Calculated properties

Within r²SCAN molecular dynamics, a lattice N atom given an initial recoil energy in trisilicon tetranitride (Si3N4) (β-Si3N4 structure type, [-0.17 -0.01 0.19 -1] recoil from a site on a threefold rotation axis with 3-fold silicon coordination, directed 70° away from a bonded neighbour, nitrogen atom 3.8 Å ahead lying 1.2 Å off the initial line of flight, 182-atom supercell at 0 K) (remark: not checked against measurements; from the kinematics of one head-on collision with a free atom) is found to have an E_min of Xe ions to transfer Ed (any surviving defect) of 43.1 eV and an electron beam energy threshold for any lasting displacement damage of 88.1 keV.

A lattice O atom given an initial recoil energy in disilicon dinitride oxide (Si2N2O) (sinoite structure, c < b < a, PKA bonded to 2 Si, 200-atom supercell, 0 K, recoil along [0.31 -1 -0.4], 80° from the direction to a bonded neighbor, impact parameter 0.8 Å with the N atom 4.1 Å ahead) was studied in r²SCAN molecular dynamics (remark: this method missed its lab check in oxides; from the kinematics of one head-on collision with a free atom), where its E_min of Xe ions to transfer Ed (any surviving defect) equals 32.3 eV and its electron beam energy threshold for any lasting displacement damage equals 84.2 keV.

Within r²SCAN molecular dynamics, a lattice Al atom given an initial recoil energy in aluminium nitride (AlN) (space group P63mc) (B4 (wurtzite) structure, knock-on atom with 4 bonds to N, 192-atom box at 0 K, knock-on direction [-0.51 0.89 -0.38 -1], 42° from aiming at a first neighbour, N atom at forward distance 4.3 Å and lateral offset 0.5 Å) (remark: not checked against measurements; from the kinematics of one head-on collision with a free atom) is found to have an E_min of Xe ions to transfer Ed (any surviving defect) of 86.8 eV and an electron beam energy threshold for any lasting displacement damage of 426 keV.

A recoiling Ge atom in SiGe (space group F-43m) (bonded to 4 Si, 144-atom cell at 0 K, kicked about 3° off [110], 33° from pointing at a bonded neighbour, on a line that passes 0.2 Å from the Ge atom 3.9 Å ahead) was studied in r²SCAN molecular dynamics (remark: not checked against measurements; the damage is inferred, as a replacement chain ran right across the periodic cell; from the kinematics of one head-on collision with a free atom), where its E_min of Xe ions to transfer Ed (any surviving defect) equals 28.3 eV and its electron beam energy threshold for any lasting displacement damage equals 557 keV.

Within r²SCAN molecular dynamics, a recoiling O atom in HfO2 (monoclinic baddeleyite structure, axes a < b < c, β = 99°, bonded to 4 Hf, 192-atom cell at 0 K, kicked along [0.17 -1 0.28], 30° from pointing at a bonded neighbour, on a line that passes 1.1 Å from the Hf atom 1.9 Å ahead) (remark: this method missed its lab check in oxides; from the kinematics of one head-on collision with a free atom) is found to have an E_min of Xe ions to transfer Ed (any surviving defect) of 88.3 eV and an electron beam energy threshold for any lasting displacement damage of 207 keV.